Crystal	Symmetry	Method	First-neighbor distance r(Ir–Ir) [Å]	Nearest-neighbour bond length d(Mg–Ir) [Å]	Nearest-neighbour bond length d(Sc–Ir) [Å]
Sc₂MgIr₂	Immm	r2SCAN	2.58	2.63	2.73